ordered Si0.5Ge0.5 [P3m1] (+2.4% uniaxial strain along [11-20]) was studied in SCAN, where its elastic strain energy equals 5.891 meV per atom and its uniaxial stress (tension positive) equals 3.698 GPa.
ordered CdSe0.5Te0.5 [P3m1] (-1.5% biaxial strain in the (0001) plane) was studied in DFT-PBEsol, where its a-axis lattice constant equals 4.367 Å, its cell parameter along the c axis equals 7.349 Å, its calculated density equals 5.902 g/cm³, its average nearest-neighbour interatomic distance equals 2.662 Å, its smallest first-neighbour distance of selenium equals 2.621 Å and its distance from selenium to the furthest atom in its first coordination sphere equals 2.654 Å.